Relaxed structures from a DFT study of N on P's site next to interstitial H in GaP (F-43m)

They can include metastable forms, forms that only their symmetry keeps from distorting, and reference structures, such as a clean host or a free molecule. Many lattices were held, and may come from another functional. Learned potentials proposed many of the starting structures, and made any amorphous part.

A supercell with the defect (108 Ga, 1 H, 1 N and 107 P atoms, net moment 1 μB), relaxed in HSE06:
217
Lattice="0 0 16.3558 0 16.3559 0 -16.3559 0 0" pbc="T T T"
Ga -5.442 -0.001 -0.001
Ga -2.718 2.719 -0.002
Ga -16.353 5.453 0.003
Ga -10.904 5.461 -0.001
Ga -5.445 5.459 -0.001
Ga -13.632 8.191 0.002
Ga -8.185 8.186 -0.002
Ga -2.726 8.177 0.004
Ga -10.921 10.924 0.001
Ga -5.45 10.907 0.003
Ga -2.713 13.628 0.002
Ga -16.336 16.339 0.001
Ga -16.311 10.949 0.228
H -14.696 12.563 1.067
P -12.208 15.05 1.337
P -4.06 1.337 1.365
P -14.986 1.362 1.356
P -9.511 1.393 1.359
P -12.266 4.093 1.36
P -6.803 4.101 1.366
P -1.361 4.087 1.362
P -14.997 6.82 1.366
P -9.567 6.845 1.365
P -4.087 6.817 1.368
P -6.818 9.543 1.362
P -1.386 9.517 1.407
P -12.351 9.619 1.368
P -9.541 12.274 1.356
P -4.084 12.263 1.367
P -1.286 14.909 1.369
P -6.811 14.994 1.36
N -15.298 11.962 1.667
Ga -16.351 2.722 2.72
Ga -10.906 2.724 2.72
Ga -5.441 2.71 2.72
Ga -2.733 5.439 2.726
Ga -13.634 5.453 2.723
Ga -8.194 5.463 2.719
Ga -10.953 8.229 2.713
Ga -5.465 8.17 2.726
Ga -13.858 10.949 2.681
Ga -8.182 10.909 2.72
Ga -16.311 13.401 2.681
Ga -10.921 13.629 2.706
Ga -5.45 13.626 2.723
Ga -13.631 16.339 2.706
Ga -2.676 16.308 2.714
Ga -8.18 16.353 2.72
Ga -0.025 8.144 2.751
Ga -2.76 10.878 2.751
P -12.351 12.262 4.011
P -14.998 14.909 4.01
P -1.352 1.349 4.078
P -12.273 1.352 4.077
P -6.814 1.357 4.084
P -14.992 4.086 4.087
P -9.546 4.09 4.083
P -4.091 4.077 4.09
P -12.274 6.825 4.08
P -6.827 6.813 4.09
P -1.381 6.789 4.107
P -15.036 9.517 4.113
P -4.115 9.522 4.108
P -9.555 9.552 4.078
P -1.386 12.222 4.112
P -6.817 12.268 4.087
P -9.552 14.986 4.078
P -4.078 14.986 4.08
Ga -13.628 2.719 5.444
Ga -8.176 2.727 5.443
Ga -2.72 2.712 5.446
Ga -5.457 5.447 5.449
Ga -10.907 5.459 5.442
Ga -8.191 8.184 5.446
Ga -10.953 10.916 5.401
Ga -13.632 13.628 5.439
Ga -8.185 13.631 5.444
Ga -16.343 16.307 5.401
Ga -10.906 16.353 5.444
Ga -5.444 16.353 5.442
Ga 0 5.439 5.459
Ga -13.633 8.177 5.453
Ga -2.737 8.166 5.463
Ga -5.465 10.903 5.459
Ga -0.025 10.878 5.486
Ga -2.726 13.626 5.452
P -14.996 1.337 6.785
P -9.54 1.364 6.804
P -4.085 1.357 6.811
P -12.27 4.093 6.805
P -6.817 4.087 6.813
P -1.364 4.077 6.817
P -14.998 6.817 6.814
P -9.546 6.819 6.811
P -4.098 6.806 6.823
P -12.274 9.549 6.804
P -6.827 9.54 6.818
P -1.381 9.522 6.841
P -14.997 12.263 6.81
P -9.567 12.264 6.785
P -4.087 12.261 6.813
P -12.271 14.989 6.805
P -6.811 14.991 6.805
P -1.354 14.986 6.804
Ga -13.629 -0.001 8.168
Ga -8.171 0.004 8.165
Ga -16.349 2.71 8.167
Ga -10.9 2.733 8.165
Ga -5.447 2.726 8.173
Ga -2.724 5.447 8.182
Ga -13.629 5.459 8.171
Ga -8.178 5.456 8.173
Ga -10.907 8.188 8.17
Ga -5.457 8.18 8.182
Ga 0 8.171 8.191
Ga -13.633 10.907 8.176
Ga -8.194 10.91 8.167
Ga -2.733 10.904 8.191
Ga -16.353 13.626 8.176
Ga -10.904 13.63 8.168
Ga -5.445 13.631 8.171
Ga -2.716 16.353 8.17
P -12.264 1.371 9.525
P -6.81 1.363 9.535
P -1.357 1.357 9.539
P -14.996 4.101 9.529
P -9.54 4.094 9.535
P -4.087 4.087 9.543
P -12.269 6.825 9.537
P -6.817 6.817 9.543
P -14.992 9.543 9.543
P -9.546 9.546 9.539
P -12.266 12.27 9.536
P -6.803 12.263 9.528
P -1.361 12.268 9.543
P -14.991 14.994 9.536
P -9.532 14.996 9.525
P -4.078 14.99 9.537
P -1.364 6.812 9.553
P -4.092 9.54 9.553
Ga -10.892 0.012 10.884
Ga -5.439 0.004 10.897
Ga -13.623 2.748 10.882
Ga -8.171 2.733 10.896
Ga -2.716 2.727 10.903
Ga -16.349 5.463 10.919
Ga -10.9 5.465 10.897
Ga -5.448 5.456 10.904
Ga -13.628 8.185 10.911
Ga -8.177 8.187 10.903
Ga -2.72 8.184 10.917
Ga -16.351 10.91 10.908
Ga -10.906 10.909 10.905
Ga -5.441 10.91 10.92
Ga -13.623 13.637 10.9
Ga -8.155 13.637 10.881
Ga -2.718 13.631 10.911
Ga -16.35 16.353 10.906
P -14.989 1.392 12.237
P -9.511 12.271 12.236
P -12.252 15.008 12.246
P -9.532 1.372 12.258
P -4.078 1.364 12.266
P -12.264 4.104 12.259
P -6.81 4.094 12.266
P -1.357 4.09 12.272
P -14.995 6.844 12.293
P -9.54 6.826 12.266
P -4.085 6.818 12.272
P -6.814 9.546 12.272
P -12.273 9.552 12.278
P -1.352 9.552 12.281
P -14.986 12.274 12.267
P -4.06 12.264 12.292
P -6.799 14.995 12.258
P -1.352 14.987 12.278
Ga -13.609 0.046 13.584
Ga -8.158 0.012 13.618
Ga -16.35 2.724 13.632
Ga -10.892 2.746 13.618
Ga -5.439 2.733 13.626
Ga -13.629 5.461 13.63
Ga -8.171 5.465 13.626
Ga -2.716 5.46 13.633
Ga -10.906 8.186 13.632
Ga -5.444 8.188 13.633
Ga -13.631 10.924 13.646
Ga -8.179 10.91 13.632
Ga -16.336 13.628 13.647
Ga -5.442 13.63 13.63
Ga -10.857 13.651 13.583
Ga -2.718 16.353 13.632
Ga -16.343 8.229 13.678
Ga -2.676 10.916 13.678
P -12.209 12.293 14.935
P -14.967 15.049 14.936
P -12.252 1.383 14.978
P -6.799 1.371 14.99
P -1.351 1.351 14.999
P -14.99 4.093 14.992
P -9.533 4.105 14.99
P -4.078 4.093 14.995
P -12.27 6.825 14.996
P -6.811 6.825 14.996
P -1.354 6.826 15
P -4.078 9.549 15
P -9.552 9.552 14.999
P -6.811 12.27 14.992
P -9.52 15.008 14.978
P -4.079 14.989 14.996
P -14.998 9.619 15.077
P -1.286 12.261 15.076
Ga -13.473 13.784 16.202
Ga -10.857 0.047 16.334
Ga -13.623 2.73 16.349
Ga -8.155 2.748 16.349
Ga -8.174 13.637 16.349
